Calculated properties

When Ag<sub>2</sub>HgSiTe<sub>4</sub> (I-42m, tetragonal) is calculated with r2SCAN with spin–orbit coupling (remark: The undoped crystal's own electrons and holes change the coefficient by 10 μV/K or more up to 10¹⁸ per cm³ at 300 K, up to 10¹⁹ at 600 K and up to 10²⁰ at 900 K, and the second set's often at heavier doping and lower temperature too. Those values, of which some even have their sign reversed, hang on the gap, and on giving electrons and holes the same relaxation time. r2SCAN usually makes a gap too narrow. HSE06 gives these bands a gap of 0.48 eV), the undoped Seebeck coefficient α at room temperature (scattering rate ∝ DOS) is -129 μV/K, the undoped Seebeck coefficient α at 600 K (scattering rate ∝ DOS) is -71 μV/K and the undoped Seebeck coefficient α at 900 K (scattering rate ∝ DOS) is -57 μV/K. When Ge<sub>8</sub>Pd<sub>21</sub> (I4<sub>1</sub>/a, tetragonal) is calculated with r²SCAN, the average phonon frequency of the Pd atoms is 129 1/cm and the average phonon frequency of the Ge atoms is 164 1/cm.